First-principles data

We ran PBE+D3(BJ) on monoclinic Mo3ReS4Se4 (space group Pm, No. 6) and found that its mean atomic volume is 18.4 Å³/atom.